First-principles data

We ran PBEsol+SOC on a sheet of GeSeTe (-1% biaxial strain in its plane) and found that its theoretical band gap is 0.0 eV.
We ran rVV10 on TiIr2Al in Fm-3m and found that its E_form is -0.9 eV/atom.
We ran PBEsol on the Fe-Ir-Pd-Ni compound Fe₃Ir₂PdNi₆ in Pmm2, orthorhombic (on the lattice of Fe3Co2PdNi6) and found that its theoretical band gap is 0.0 eV.
We ran PET-MAD-S 1.6 (machine-learned potential) on zirconium lead phosphide (Zr₂PbP) in P6₃/mmc, hexagonal (-0.5% biaxial strain in the (10-10) plane) and found that its strain energy Es is 0.561 meV/atom and its mean in-plane stress σ∥ (positive = tensile) is -0.779 GPa.
When magnesium hafnium titanium oxide (MgHfTiO₅) in Cmc2₁, orthorhombic (+2.4% biaxial strain in the (001) plane) is calculated with r2SCAN, the longest Hf bond length in the first coordination shell is 2.209 angstrom and the strain component in the direction normal to (001) is -1.513 %.
When magnesium indium tin antimonide (MgInSnSb) in P4mm, tetragonal (+0.75% uniaxial strain along [001]) is calculated with PBEsol (remark: doubtful), the DOS near EF (about ±0.2 eV) is 0.423 states/eV per atom and the Fermi velocity averaged over the Fermi surface is 9.367 10⁵ m/s.
When GaAl₄Sb₂As₃ in I4̄m2, tetragonal is calculated with HSE06, the volume is 25 Å3/atom.
When Sc2N3 in P-3m1 is calculated with PET-OMat-S (machine-learned potential) (remark: without LO-TO splitting), the top zone-centre optical mode is 466 1/cm.
When Ga₂Al₄P₃Sb₃ in P4̄m2, tetragonal is calculated with MACE-MPA-0 (machine-learned potential), the volume is 25 Å3/atom.
When MnCoPt2Ni2 in P2 is calculated with PET-OMat-S (machine-learned potential), the volume is 13 Å3/atom.
When the Ti-Zr-Al compound TiZrAl₄ in F4̄3m, cubic is calculated with RPA@r²SCAN, the E_form is -0.4 eV/atom.
When the Ta-V-Fe-Al compound Ta₃V₇FeAl in P3m1, trigonal (on the lattice of Ta3Mn7FeAl) is calculated with HSE06, the theoretical band gap is 0.0 eV.